Q: What does PBEsol at r2SCAN's lattice give for B on a lattice site complexed with Cu in an interstitial position in diamond cubic Si (Fd-3m) (charge 0, C3v symmetry, local vibrational mode: the only one found about its light atoms) (remark: further local modes may be missing)?
A: The harmonic wavenumber (64-site cell, one k-point) is 673 cm-1.

Task: estimate the GGA-PBEsol result for the band of the bend of OH bonded to Si (mixed with the antisymmetric Si-O stretch of OH bonded to Si; motion of the slab's own bonds; the lower in wavenumber of 2 such; 5 modes per cell) on α-quartz SiO2(0001) with 9.7 geminal silanols per nm² (in-plane cell area of 1.4 nm²) (remark: such values missed their lab check in r2SCAN+rVV10).
Answer: harmonic wavenumber (intensity-weighted mean) 1001 cm-1

Task: estimate the r²SCAN result for a C-for-N substitution complexed with a C-for-Si substitution in beta-Si3N4 (charge +1, C1 symmetry, local vibrational mode: the 4th highest of 4, in a phonon gap) (remark: its lab check passed, but had no case like this; the structure may be metastable in r2SCAN; may lie within the host's longitudinal optical band).
Answer: harmonic wavenumber 760 cm-1

Task: estimate the r2SCAN+rVV10 result for the band of the O-H stretch of weakly hydrogen-bonded OH bonded to two Al (the lower in wavenumber of 2 such; one mode per cell) at the reacting site after the step O-H* + SiMe2(NMe2)2 → O-SiMe2(NMe2)* + HNMe2 on hydroxyl-terminated α-Al2O3(0001) (15.3 μ-OH/nm²) (in-plane cell area of 1.4 nm²) (remark: such values missed their lab check in r2SCAN+rVV10; the product may have lower forms).
Answer: harmonic wavenumber 3856 cm-1 and harmonic wavenumber with D in place of H 2806 cm-1